First-principles data

At the DD-r2SCANH with spin-orbit coupling level, CuGaTi₂O₆ (#12) shows a theoretical band gap Eg of 2.41 eV.
At the HSE06 level, LaAgO2 (R-3m) shows a theoretical band gap Eg of 4.23 eV.
At the HSE06 level, Pb₇Sb₂F₂₀ (#11) shows a theoretical band gap Eg of 5.74 eV.
At the rev-vdW-DF2 level, WSiP3 (P-3m1) shows a theoretical band gap Eg of 0.63 eV.